Computed values

| compound | symmetry | case | functional | result |
|---|---|---|---|---|
| GeSi3 | P-4m2, no. 115 | point defect Ta_i, ordered alloy | r²SCAN | shortest Ta–Si bond length, q = 0 2.43 angstrom |
| zincblende GeSi | - | point defect Ta_Si | r²SCAN | shortest Ta–Si bond length, q = 0 2.52 angstrom; Δr(Ta) from the lattice site, q = 0 2.23 angstrom; shortest Ta–Si bond length, q = -1 2.45 angstrom; Δr(Ta) from the lattice site, q = -1 2.26 angstrom |